EuRhF₆ (P1̄) was studied in DFT (r2SCAN), where its electric field gradient (EFG) V_zz at rhodium nuclei equals 1.49 ×10²¹ V/m² and its (V_xx − V_yy)/V_zz at the Rh site equals 0.63.